Computed values

According to WC, a freestanding sheet of SnPbSeTe (remark: doubtful) has an ionization energy of 3.80 eV.
At the PBEsol level, LuInAl2O6 (Cm) shows a theoretical smallest direct gap of 3.193 eV.
At the PBE level, WMoGe$_2$Si$_2$ (Cm, No. 8) (-3% biaxial strain in the (010) plane) shows a density of states within about 0.4 eV of the Fermi level of 0.177 states/eV per atom, an energy relative to the unstrained cell of 37.53 meV/atom and a mean in-plane stress, positive in tension of -14.46 GPa.
At the MACE-MPA-0 (machine-learned potential) level, CaCNAs (R3m) shows an energy of formation of -0.36 eV/atom.
At the PET-OMat-S+D3(BJ) (machine-learned potential) level, ordered ZnS0.25Se0.25Te0.5 (Pm, no. 6) shows a volume of 24.6 Å³/atom.
According to LDA, RhCo (Cmmm) has a density of states within about 0.2 eV of the Fermi level of 1.998 states/eV per atom, a mean Fermi velocity of 2.767 10⁵ m/s, a spin polarisation near the Fermi level of -45.99 % and a largest spin moment on one atom of 1.621 μB.
At the r2SCAN level, ScAg3C (Pm-3m) shows an energy of formation of 0.61 eV/atom.
At the LDA level, NiGaZn$_2$ (P4/mmm, No. 123) (remark: doubtful: it includes the strain energy of another functional's geometry) shows an energy of formation of -0.06 eV/atom.
According to r2SCAN, GaGeSbTe$_4$ (I$\bar{4}$m2, No. 119) has a density of states within about 0.2 eV of the Fermi level of 0.419 states/eV per atom.
According to PBE, pyrite-type SnO2 (Pa-3) (remark: doubtful) has a hole mass (harmonic mean over directions) of 2.759 m_e.
According to HSEsol, ordered Sn$_{0.5}$Ge$_{0.5}$O$_2$ (Cmmm, No. 65) (-3% uniaxial strain along [001]) has a theoretical smallest direct gap of 2.983 eV.
At the PBE level, Cu$_2$PbPAs (P4mm, No. 99) (at 4 GPa) shows a lattice constant a of 3.701 Å, a lattice constant c of 7.331 Å, a density of 7.279 g/cm³, a mean distance to the nearest neighbour of 2.497 Å, a shortest distance from P to its first shell of neighbours of 2.383 Å and a longest distance from P to its first shell of neighbours of 2.383 Å.
According to PBE, ZrSiO$_4$ (Cmmm, No. 65) (at 3 GPa) has a hole mass (harmonic mean over directions) of 1.692 m_e.
At the PBE level, La$_2$Co$_9$Al$_{16}$ (Immm, No. 71) shows a net moment of 0.00 μB/atom.
According to PBE, Sr$_3$Hf$_2$SnO$_9$ (P4/mmm, No. 123) (+3.6% shear strain between [110] and [001]) has a mean distance to the nearest neighbour of 2.222 Å, a shortest distance from O to its first shell of neighbours of 2.046 Å and a longest distance from O to its first shell of neighbours of 2.069 Å.
At the LDA level, LaMnZn$_2$ (P4/mmm, No. 123) (-3% uniaxial strain along [100], other dimensions held) shows a density of states within about 0.2 eV of the Fermi level of 0.730 states/eV per atom, a spin polarisation near the Fermi level of -12.02 % and a largest spin moment on one atom of 3.504 μB.